First-principles data

Within MACE-MPA-0 (machine-learned potential), trigonal Hg3SeTe2 [P-3m1] is found to have a heat of formation of -0.04 eV atom⁻¹.

cubic AuAg [Pm-3m] was studied in LAK (remark: doubtful), where its average band velocity magnitude at EF equals 12.45 10⁵ m/s.

Within rSCAN, orthorhombic ZrVMn [Imma] (+1.5% uniaxial strain parallel to [010]) is found to have a density of states within about 0.2 eV of the Fermi energy of 0.715 states/eV per atom.

trigonal TlAlPAs [P3m1] was studied in r2SCAN meta-GGA (remark: without LO-TO splitting), where its highest phonon wavenumber at q = 0 (without LO–TO splitting) equals 371 cm⁻¹.

Co2GeSi [P21] (+1.5% shear strain between [001] and [010]) was studied in DFT (PBE), where its E_strain equals 0.836 meV per atom and its shear stress τ equals 1.518 GPa.

Within PBE+D3(BJ), hexagonal BiAlO3 [P63/mmc] (keeping the LuAlO3 lattice) is found to have a conduction-band effective mass of 0.26 mₑ.

Within PW91, hexagonal Ru2B3 [P63/mmc] (+2% equibiaxial strain in (10-10), other strain components zero) is found to have a density of states within about 0.2 eV of the Fermi energy of 0.233 states/eV per atom.

trigonal ordered In0.375Ga0.625N [P3m1] was studied in r2SCAN meta-GGA, where its computed Eg^dir equals 0.516 eV.

tetragonal AlIn2P2As [I-4m2] was studied in DFT (PBE), where its heat of formation equals -0.35 eV atom⁻¹.

trigonal ordered Ga0.5Al0.5N [P3m1] (-1.5% uniaxial strain parallel to [11-20]) was studied in PET-MAD-S 1.6 (machine-learned potential), where its E_strain equals 2.419 meV per atom and its uniaxial tensile stress (negative in compression) equals -4.826 GPa.

Within PET-MAD-S 1.6 (machine-learned potential), tetragonal Pb2SbBr [P4/mmm] is found to have a polycrystalline shear modulus in the Voigt-Reuss-Hill approximation of 6.87 GPa, a Young's modulus E in the Hill approximation of 19.45 GPa, a C11 of 48.25 GPa, a C12 of 43.37 GPa, a C13 of 20.45 GPa and a C33 of 86.29 GPa.

Within MS2, W2Nb [Fmmm] is found to have a density of states within about 0.2 eV of the Fermi energy of 0.449 states/eV per atom and an average band velocity magnitude at EF of 7.955 10⁵ m/s.